At the r2SCAN+rVV10 level, the point defect Pb_Al (site 1 of 2) in Ga₂Al₃N₅ (space group I-4m2) (on 1 of 15 sublattice sites) shows a substitutional energy of 6.59 eV.
According to MS0, HfSn₃Se₈ (space group P-1) has a calculated energy gap between occupied and unoccupied states of 0.000 eV.
At the WC level, the (001) surface of FeZn2 (space group Cmcm) (10.5 Å film) shows a near-Fermi-level density of states (DOS, window half-width ≈ 0.2 eV) of 0.641 states/eV per atom and a maximum local spin moment of 2.511 Bohr magnetons.
According to HSE, SnCdHg₂Se₄ (space group I-42m) has an E_form of -0.35 eV atom⁻¹.
According to HSE, the point defect O_F in MgVF₆ (space group R-3) (on 1 of 24 sublattice sites) has a total spin moment per cell of 3 Bohr magnetons and a maximum local spin moment of 0.830 Bohr magnetons.
At the PET-OMAD-S (machine-learned potential) level, Y₅InAl₄(110) surface (space group P4/mmm) (film 7.6 angstroms in thickness) shows a surface formation energy of 1.16 J m⁻².
At the r²SCAN level, La₄AuAg₂In (space group R-3m) shows an a-axis length of 5.428 Å and a unit-cell parameter c of 26.57 Å.
According to r2SCAN+D3(BJ), the point defect Br_S (5-fold site) in Sc₃S₄ (space group P-1) (on 1 of 16 sublattice sites) has a near-Fermi-level density of states (DOS, window half-width ≈ 0.4 eV) of 0.368 states/eV per atom.
At the GGA-PBEsol level, Ag₂Cu₇ (space group P-31m) shows a volume per atom of 12.6 A^3/atom.
At the r²SCAN level, a neutral C vacancy (site 2 of 2) in Zr8C3N4 (space group C2/m) (30-atom cell, from the pure elements) shows an energy of formation of 1.80 eV.
According to HSE, a neutral Pd vacancy (next to 6 Nb and 6 Pd) in Nb4Pd5 (space group I4/mmm) (27-atom cell) has a near-Fermi-level density of states (DOS, window half-width ≈ 0.4 eV) of 0.573 states/eV per atom.
According to r²SCAN, the point defect Sb_Cd in Mg₂CdZnS₄ (space group I-42m) (on 1 of 5 sublattice sites) has a substitutional energy of 3.26 eV.
As measured, bulk BaZrO3 (cubic perovskite, Pm-3m) has a band gap of 5.33 eV. At the HISS level, BaZrO₃(11-20) surface (space group R-3c) (film 5.9 angstroms in thickness) shows a calculated band-gap energy of 5.37 eV.
At the r2SCAN+rVV10 level, the point defect Se_N in ZnGaNO (space group Pca2₁) (on 1 of 8 sublattice sites) (remark: doubtful) shows a substitutional energy of 2.33 eV.
At the HISS level, KAsF₆(11-20) surface (space group R-3m) (film 11.2 angstroms in thickness) shows a calculated direct gap Eg,dir of 9.422 eV.
In experiments on ZrO2 (phase not stated), the electron affinity is 2.5 eV. At the LDA level, the (110) surface of anatase-type ZrO2 (space group I41/amd) (5.7 Å film) shows an electron affinity χ of 3.25 eV.